Calculated properties

When Mo_Se[0] (site 2 of 3) in ordered W₀.₅Mo₀.₅S₀.₅Se₁.₅ in No. 25 (48-atom host supercell, chemical potentials taken from the elemental phases) is calculated with r2SCAN+rVV10, the formation energy is 4.77 eV.
We ran r²SCAN on ordered MgZr₀.₅Ti₀.₅ in No. 99 and found that its volume is 21.3 Å³ per atom.